Calculated properties

Compound & expt. & Functional & Remark & Result \\
\hline
I4$_1$/amd WB(001) on a Fdd2 TiP$_2$S$_6$(110) substrate & - & r²SCAN+rVV10 with HSE06 band edges & this method failed a lab check: a barrier's change between two metals on one substrate & E$_c$ − E$_F$ at the interface 0.678 eV; E$_F$ − E$_v$ at the interface 1.65 eV \\
Fm-3m Rh(100) on a P-3m1 Ba$_3$MgNb$_2$O$_9$(10-12) substrate, fit 2 & - & r²SCAN+rVV10 with HSE06 band edges & this method failed a lab check: a barrier's change between two metals on one substrate & E$_c$ − E$_F$ at the interface 0.989 eV; E$_F$ − E$_v$ at the interface 3.27 eV \\
Fm-3m TiN(100) on a C2/c BiO$_2$(11-1) substrate & - & r²SCAN+rVV10 with HSE06 band edges & this method failed a lab check: a barrier's change between two metals on one substrate & E$_c$ − E$_F$ at the interface 0.515 eV; E$_F$ − E$_v$ at the interface 1.79 eV \\
Fm-3m Au(111) on a P-1 Te$_3$SeO$_8$(001) substrate & - & r²SCAN+rVV10 with HSE06 band edges & this method failed a lab check: a barrier's change between two metals on one substrate & E$_c$ − E$_F$ at the interface 1.62 eV; E$_F$ − E$_v$ at the interface 2.30 eV \\
CdSe(000-1)/Na interface & - & r²SCAN with HSE06 band edges & this method failed a lab check: a barrier's change between two contacts on one III–V crystal; this method failed a lab check: a barrier's change between two nitrides or other such compounds on Si or Ge & E$_c$ − E$_F$ at the interface -0.482 eV; E$_F$ − E$_v$ at the interface 1.90 eV \\
film of Ni(001) on AlF$_3$(11−20) & - & r²SCAN+rVV10 with HSE06 band edges & - & E$_c$ − E$_F$ at the interface 3.00 eV \\
Fm-3m Cu(111) on R-3m CuCrO2(1-102) & - & r²SCAN+rVV10 with HSE06 band edges & this method failed a lab check: a barrier's change between two metals on one substrate & E$_c$ − E$_F$ at the interface 1.73 eV; E$_F$ − E$_v$ at the interface 1.53 eV \\
Cu(001) on TiO2(001) (anatase structure) & - & r²SCAN+rVV10 with HSE06 band edges & - & E$_c$ − E$_F$ at the interface 0.169 eV \\
ML ZrNCl/Zr(0001) interface & - & r²SCAN+rVV10 with HSE06 band edges & the sheet didn't stay whole; this method failed a lab check: a barrier's change between two contacts, against spectra & E$_c$ − E$_F$ at the interface -0.303 eV; E$_F$ − E$_v$ at the interface 3.18 eV \\
RuAl (100)/K2PtCl6 (100) Schottky contact & - & r²SCAN+rVV10 with HSE06 band edges & this method failed a lab check: a barrier's change between two metals on one substrate & E$_c$ − E$_F$ at the interface 0.202 eV; E$_F$ − E$_v$ at the interface 2.72 eV \\
Im-3m Fe(111) on a Fm-3m K$_2$PdCl$_6$(111) substrate & - & r²SCAN+rVV10 with HSE06 band edges & this method failed a lab check: a barrier's change between two metals on one substrate & E$_c$ − E$_F$ at the interface 0.446 eV; E$_F$ − E$_v$ at the interface 1.69 eV \\
P63/mmc NbSe2(0001) on Fm-3m HfO2(111), fit 2 & - & r²SCAN+rVV10 with HSE06 band edges & this method failed a lab check: a barrier's change between two metals on one substrate & E$_c$ − E$_F$ at the interface 3.43 eV; E$_F$ − E$_v$ at the interface 2.00 eV \\
Pm-3m NiAl(110) on R32 Ga7Te10(01-12) & - & r²SCAN+rVV10 with HSE06 band edges & this method failed a lab check: a barrier's change between two metals on one substrate & E$_c$ − E$_F$ at the interface 0.754 eV; E$_F$ − E$_v$ at the interface 0.733 eV \\
Fm-3m NbN(100) on a P-3m1 BaMg$_2$P$_2$(0001) substrate & - & r²SCAN+rVV10 with HSE06 band edges & this method failed a lab check: a barrier's change between two metals on one substrate & E$_c$ − E$_F$ at the interface 0.112 eV; E$_F$ − E$_v$ at the interface 1.64 eV \\
R-3m Pt$_3$Te$_4$(0001) on a Pnma GeS(100) substrate & - & r²SCAN+rVV10 with HSE06 band edges & this method failed a lab check: a barrier's change between two metals on one substrate & E$_c$ − E$_F$ at the interface 1.26 eV; E$_F$ − E$_v$ at the interface 0.429 eV \\
P4$_2$/mnm TaO$_2$(110) on an I4/mmm Sr$_3$Ti$_2$O$_7$(001) substrate & - & r²SCAN+rVV10 with HSE06 band edges & this method failed a lab check: a barrier's change between two metals on one substrate & E$_c$ − E$_F$ at the interface 1.09 eV; E$_F$ − E$_v$ at the interface 2.37 eV \\
film of CuZn(110) on β-gallia-type Al$_2$O$_3$(100) & - & r²SCAN+rVV10 with HSE06 band edges & - & E$_c$ − E$_F$ at the interface 3.00 eV \\
Pbcn W2C(010) on F-43m BP(110) & - & r²SCAN+rVV10 with HSE06 band edges & this method failed a lab check: a barrier's change between two metals on one substrate & E$_c$ − E$_F$ at the interface 1.45 eV; E$_F$ − E$_v$ at the interface 0.504 eV \\
Cmcm Y$_3$Ge$_4$(001) on a R3m InSe(0001) substrate & - & r²SCAN+rVV10 with HSE06 band edges & this method failed a lab check: a barrier's change between two metals on one substrate & E$_c$ − E$_F$ at the interface 0.349 eV; E$_F$ − E$_v$ at the interface 0.775 eV \\
a-Ba$_{0.8}$Be$_{0.2}$O/4H-SiC & - & r²SCAN with hybrid band edges & a learned potential made the glass; this method failed a lab check: barrier for electrons & conduction band offset ΔE$_c$ (positive if lower in the semiconductor) -0.401 eV \\
Fm-3m Au(111) on a Pca2$_1$ HfO$_2$(110) substrate, fit 3 & Au on HfO2: Schottky barrier for electrons 3.7 eV (ALD film on (100) Si, internal photoemission) & r²SCAN+rVV10 with HSE06 band edges & this method failed a lab check: a barrier's change between two metals on one substrate & E$_c$ − E$_F$ at the interface 3.04 eV; E$_F$ − E$_v$ at the interface 3.00 eV \\
Im-3m Mo(110) on an I4/mmm Na$_4$OI$_2$(001) substrate, fit 2 & - & r²SCAN+rVV10 with HSE06 band edges & this method failed a lab check: a barrier's change between two metals on one substrate & E$_c$ − E$_F$ at the interface 1.07 eV; E$_F$ − E$_v$ at the interface 2.65 eV \\
Fm-3m Rh(110) on an I-42d CuBS$_2$(110) substrate & - & r²SCAN+rVV10 with HSE06 band edges & this method failed a lab check: a barrier's change between two metals on one substrate & E$_c$ − E$_F$ at the interface 1.55 eV; E$_F$ − E$_v$ at the interface 1.18 eV \\
P4/mmm TiAl(110) on a Cmc2$_1$ SrBi$_2$Ta$_2$O$_9$(100) substrate & - & r²SCAN+rVV10 with HSE06 band edges & this method failed a lab check: a barrier's change between two metals on one substrate & E$_c$ − E$_F$ at the interface 1.32 eV; E$_F$ − E$_v$ at the interface 2.41 eV \\
ML arsenene/Pt(111) interface & - & r²SCAN+rVV10 with HSE06 band edges & this method failed a lab check: a barrier's change between two contacts, against spectra & E$_c$ − E$_F$ at the interface 0.907 eV; E$_F$ − E$_v$ at the interface 1.20 eV \\
P2$_1$/m TaSe$_3$(10-1) on a R-3m RbLuO$_2$(0001) substrate & - & r²SCAN+rVV10 with HSE06 band edges & this method failed a lab check: a barrier's change between two metals on one substrate & E$_c$ − E$_F$ at the interface 4.44 eV; E$_F$ − E$_v$ at the interface 0.732 eV \\
Fm-3m Pd(111) on a P-3m1 SrMg$_2$Sb$_2$(0001) substrate & - & r²SCAN+rVV10 with HSE06 band edges & this method failed a lab check: a barrier's change between two metals on one substrate & E$_c$ − E$_F$ at the interface 0.578 eV; E$_F$ − E$_v$ at the interface 0.717 eV \\
Pm-3m Sc$_3$InN(100) on a Pm-3m CsPbF$_3$(100) substrate & - & r²SCAN+rVV10 with HSE06 band edges & this method failed a lab check: a barrier's change between two metals on one substrate & E$_c$ − E$_F$ at the interface 0.404 eV; E$_F$ − E$_v$ at the interface 2.36 eV \\
P-3m1 TiTe$_2$(0001) on a Pn-3m Cu$_2$O(111) substrate & - & r²SCAN+rVV10 with HSE06 band edges & this method failed a lab check: a barrier's change between two metals on one substrate & E$_c$ − E$_F$ at the interface 1.15 eV; E$_F$ − E$_v$ at the interface 0.803 eV \\
Pm-3m LaZn(110) on a Pca2$_1$ CoAsS(010) substrate & - & r²SCAN+rVV10 with HSE06 band edges & this method failed a lab check: a barrier's change between two metals on one substrate & E$_c$ − E$_F$ at the interface 0.812 eV; E$_F$ − E$_v$ at the interface 0.973 eV \\
P6/mmm AlB$_2$(0001) on a R-3m Ba$_2$NF(0001) substrate & - & r²SCAN+rVV10 with HSE06 band edges & this method failed a lab check: a barrier's change between two metals on one substrate & E$_c$ − E$_F$ at the interface 1.48 eV; E$_F$ − E$_v$ at the interface 0.359 eV \\
Fm-3m Co2MnGe(100) on P-4m2 InGaP2(001) [zincblende (100)], fit 3 & - & r²SCAN+rVV10 with HSE06 band edges & this method failed a lab check: a barrier's change between two metals on one substrate & E$_c$ − E$_F$ at the interface 0.992 eV; E$_F$ − E$_v$ at the interface 0.788 eV \\